Calculated properties

When the reaction O-[C4H12NSi]* + MoCl5 → O-MoCl4* + [C4H12NSi]Cl at a full inhibitor layer of bis(dimethylamino)dimethylsilane (bound by SiMe2(NMe2)2 + H* → SiC4H12N* + C2H7N; 0.7 per nm²) on methylated amorphous SiO2 (a model of SiOCH), with 2.8 Si-CH3 and 1.4 OH per nm² (1.45 nm² cell) is calculated with r2SCAN+rVV10 (remark: one patch of a glass that a learned potential made; the slab may have a lower form), the Bader charge of the reacting O atom at the transition state is -1.49 e, the Bader charge of the reacting Si atom at the transition state is 2.89 e, the Bader charge of the reacting Mo atom at the transition state is 2.18 e and the Bader charge of the reacting Cl atom at the transition state is -0.55 e.